{"formula": "PdPtS4", "sg": "P21/c, #14", "xc": "r²SCAN+rVV10", "formation energy [eV per atom]": -0.43}
{"formula": "Hf2SbS", "sg": "R3m", "xc": "MACE-MPA-0 (machine-learned potential)", "formation energy [eV per atom]": -0.86}
{"formula": "Hg2Mg2S2SeTe", "sg": "Cm, #8", "xc": "PBEsol+D3(BJ)", "formation energy [eV per atom]": -0.70}
{"formula": "CaNi2As2", "sg": "P-3m1", "xc": "AM05", "formation energy [eV per atom]": -0.60}
{"formula": "CoPSe", "sg": "Pmn21", "xc": "DFT-HSE06", "formation energy [eV per atom]": -0.48}
{"formula": "Mg4PAsI2", "sg": "P2/m", "xc": "PET-MAD-S 1.6+D3(BJ) (machine-learned potential)", "formation energy [eV per atom]": -0.99}
{"formula": "ReO3-type HfCaF6", "xc": "PET-MAD-S 1.6 (machine-learned potential)", "formation energy [eV per atom]": -4.15}
{"formula": "ZnAu2Sc2Al3", "sg": "P-4m2, #115", "xc": "BLYP", "remark": "doubtful: it includes the strain energy of another functional's geometry", "formation energy [eV per atom]": -0.50}